Simulation summary

| crystal | symmetry | system | method | work function [eV] |
|---|---|---|---|---|
| NiCu5(100) surface | C2/m | 12.2 Å thick layer | r2SCAN | 4.9 |